## W₂TaS₄Se₂ [No. 156]
rev-vdW-DF2 results
E_f: -0.9 eV atom⁻¹

## Ag₂Co₃Ti₂ [No. 160]
MACE-MPA-0 (machine-learned potential) results
E_f: 0.2 eV atom⁻¹

## Zn3SiO2F6 [P-3m1]
r²SCAN+D3(BJ) results
E_f: -2.6 eV atom⁻¹

## Sr2Ru2CP2 [C2/m]
DFT-r2SCAN results
E_f: -0.8 eV atom⁻¹

## GaTiH₆ [No. 166]
DFT-HSE06 results
E_f: 0.3 eV atom⁻¹

## Mg₃Ir₄Si [No. 139]
r²SCAN+SOC results
E_f: -0.5 eV atom⁻¹

## Co₄Ag [No. 87]
DFT-PBEsol results
E_f: 0.3 eV atom⁻¹

## AlInAg₂S₂TeSe [No. 1]
r²SCAN-L results
remark: doubtful: it includes the strain energy of another functional's geometry
E_f: -0.6 eV atom⁻¹

## Zn₈S₆TeSe [No. 6]
DFT-PBEsol results
E_f: -0.7 eV atom⁻¹

## SnTaMoS₆ [No. 8]
DFT (LDA) results
remark: doubtful: it includes the strain energy of another functional's geometry
E_f: -0.8 eV atom⁻¹

## Mn₄WTi [No. 216]
MACE-MPA-0 (machine-learned potential) results
E_f: -0.2 eV atom⁻¹

## AlZn₃Pd₄ [No. 139]
DFT-r2SCAN results
E_f: -0.7 eV atom⁻¹

## SnMg₂Se₄ [No. 121]
DFT-HSE06 results
E_f: -1.0 eV atom⁻¹

## Bi₂VZr₃Nb₃ [No. 189]
AM05 results
remark: doubtful: it includes the strain energy of another functional's geometry
E_f: -0.1 eV atom⁻¹

## Al₂ZnTa [No. 123]
DFT-HSE06 results
remark: doubtful: it includes the strain energy of another functional's geometry
E_f: -0.2 eV atom⁻¹

## Pd₂LaSbAs [No. 129]
DFT-HSE06 results
E_f: -1.1 eV atom⁻¹

## NiLu₂O₄ [No. 69]
r²SCAN+rVV10 results
remark: doubtful: it includes the strain energy of another functional's geometry
E_f: -2.9 eV atom⁻¹

## TiMn2S6 [C2/m]
r²SCAN+rVV10 results
E_f: -1.1 eV atom⁻¹

## AuSrSe₂ [No. 12]
DFT-HSE06 results
remark: doubtful: the cells may differ in a second way, such as a distortion that only some of them made, so their differences needn't come from the stated change
E_f: -0.8 eV atom⁻¹

## BeHgC2N4 [C222]
PET-MAD-S 1.6 (machine-learned potential) results
E_f: -0.1 eV atom⁻¹

## NbWSeTe₃ [No. 156]
r²SCAN+rVV10 results
E_f: -0.4 eV atom⁻¹

## Pb₅Si₁₀C [No. 156]
DFT-r2SCAN results
E_f: 0.4 eV atom⁻¹

## PdPt₅Ti₄ [No. 123]
DFT-r2SCAN results
E_f: -0.8 eV atom⁻¹

## MnFePdNi5 [P4/mmm]
PET-OMat-S (machine-learned potential) results
E_f: -0.1 eV atom⁻¹

## Zn4O3Se [I-42m]
DFT-r2SCAN results
E_f: -1.3 eV atom⁻¹

## NiPd₂PtGe₄ [No. 6]
r²SCAN+rVV10 results
remark: doubtful: it includes the strain energy of another functional's geometry
E_f: -0.4 eV atom⁻¹

## C₁₀H₈Br₂Cl₂N₂Pd [No. 2]
r²SCAN+rVV10 results
remark: doubtful: it includes the strain energy of another functional's geometry
E_f: -0.1 eV atom⁻¹

## W₂Ti₂HfN₅ [No. 160]
r²SCAN+SOC results
remark: doubtful: it includes the strain energy of another functional's geometry
E_f: -1.1 eV atom⁻¹

## IrPd₆Fe [No. 123]
PET-OMat-S (machine-learned potential) results
E_f: 0.0 eV atom⁻¹

## SnCdCu₂Te₄ [No. 39]
DFT-HSE06 results
E_f: -0.3 eV atom⁻¹

## CdPb₄Te₅ [No. 71]
DFT-HSE06 results
E_f: -0.4 eV atom⁻¹

## Mg₂SrF₆ [No. 12]
SevenNet-0 (machine-learned potential) results
E_f: -3.6 eV atom⁻¹